Within DFT (PBEsol), BeCd₂Hg₂Te₅ [P1, #1] is found to have a harmonic mean of the directional hole effective masses of 0.118 mₑ, a maximum zone-centre phonon frequency ω_max of the modelled cell of 421.9 cm^-1 and a mixing energy relative to BeCd₄Te₅ and BeHg₄Te₅ in the I4̄ structure of 1.834 meV/atom.

Within DFT (r2SCAN), MgBi₂O₆ [C2/m, #12] (remark: doubtful) is found to have a harmonic mean of the directional hole effective masses of 2.662 mₑ.